r2SCAN+rVV10 run on H2O/F-covered AlN(0001), 3 F per 4 top Al, molecular adsorbate, areal density 1.00 nm⁻² (remark: the slab has an unscreened polarization field; a bond of the surface opens) finished: shortest O-Al bond length between adsorbate and surface = 1.85 Å, shortest H···F hydrogen-bond distance (adsorbate O-H donor) = 1.74 Å, maximum adsorption-induced O–H bond length change = 0.028 Å